First-principles data

Within r²SCAN, tetragonal Pt2CeSi2 in #129 is found to have a computed electronic band gap of 0.00 eV. Measurements on it find a band gap of 0 eV (CaBe2Ge2 type, a metal, no gap).
Within HSE, monoclinic Sc4GeSe2S in #10 is found to have a computed electronic band gap of 0.00 eV.
monoclinic TlK2Cs3Br6 in #12 was studied in HSE, where its computed electronic band gap equals 4.63 eV.
Within r²SCAN, orthorhombic CoScSi2 in #63 is found to have a computed electronic band gap of 0.00 eV.
Rh2Se3 in P-31c was studied in HSE, where its computed electronic band gap equals 0.00 eV.
In2GeSe4 in C2/m was studied in GW (G₀W₀@HSE06), where its computed electronic band gap equals 0.75 eV.
trigonal Sn2PoS6 in #162 was studied in HSE, where its computed electronic band gap equals 1.92 eV.
orthorhombic CrCuKF6 in #62 was studied in r2SCAN+U, where its computed electronic band gap equals 2.04 eV.
Within HSE, monoclinic CeCl3F in #12 is found to have a computed electronic band gap of 2.09 eV.
Within HSE, rhombohedral In2Ti6Si2O49P12 in #148 is found to have a computed electronic band gap of 4.49 eV.
Within HSE, triclinic Zr3Lu4O12 in #1 is found to have a computed electronic band gap of 5.95 eV.
Within HSE, goethite (FeO(OH)) in Pnma is found to have a computed electronic band gap of 3.32 eV.
Within HSE, rhombohedral Ti3AlMg2S8 in #166 is found to have a computed electronic band gap of 1.37 eV.
Within HSE, HgPuSnCl6 in P312 is found to have a computed electronic band gap of 0.85 eV.
Within HSE, C16H16ClNO2 in P-1 is found to have a computed electronic band gap of 3.63 eV.
Within HSE, hexagonal GeVS2 in #194 is found to have a computed electronic band gap of 0.00 eV.
tetragonal RuCoCsP2 in #119 was studied in r²SCAN, where its computed electronic band gap equals 0.00 eV.
tetragonal Bi4Ca10O3 in #139 was studied in HSE, where its computed electronic band gap equals 0.00 eV.
Within HSE, monoclinic C5H2Cl3N in #14 is found to have a computed electronic band gap of 4.33 eV.
Within HSE, C12H9F6N4P in P21 is found to have a computed electronic band gap of 4.80 eV.
Within r2SCAN+U, monoclinic Ni5V2O12H4 in #12 is found to have a computed electronic band gap of 2.63 eV.
Within r²SCAN, monoclinic CaSnP2O8 in #15 is found to have a computed electronic band gap of 4.48 eV.
hexagonal Cr3S4 in #176 was studied in HSE, where its computed electronic band gap equals 0.00 eV.
Within HSE, paraelectric Sn2P2S6 is found to have a computed electronic band gap of 2.43 eV.
Within HSE, tetragonal Cu3SrBa2O6 in #123 is found to have a computed electronic band gap of 0.00 eV.
monoclinic SnH2I2 in #12 was studied in HSE, where its computed electronic band gap equals 2.15 eV.
orthorhombic Y2CaSe4 in #74 was studied in HSE, where its computed electronic band gap equals 1.87 eV.
Co3CdN in Pm-3m was studied in r²SCAN, where its computed electronic band gap equals 0.00 eV.
triclinic AgP10 in #2 was studied in r2SCAN+rVV10, where its computed electronic band gap equals 1.17 eV.
Within HSE, orthorhombic Au2CsSbSe4 in #23 is found to have a computed electronic band gap of 1.60 eV.
Within r2SCAN+rVV10, CsCl-type CsBr is found to have a computed electronic band gap of 5.29 eV. As measured, it has a band gap of 7.3 eV.
Within r²SCAN, orthorhombic Al5NbHf6 in #65 is found to have a computed electronic band gap of 0.00 eV.